HfZrSe4 (P-4m2), at 2 GPa
functional: PET-OMAD-S (machine-learned potential)
lowest optical phonon at the zone centre (negative if imaginary): -46.73 cm⁻¹